formula	system	functional	remark	transition level above valence band of amorphous Si3N4 (+2/0) [eV]
O vacancy near the interface of SiO₂ on Si₃N₄	layer: amorphous SiO₂, distance from interface 2: 2.6 Å, bonded atoms: 2 Si	r2SCAN meta-GGA	one site in one model; not converged with the cell's size; the same calculation in HSE06 missed its lab check	0.05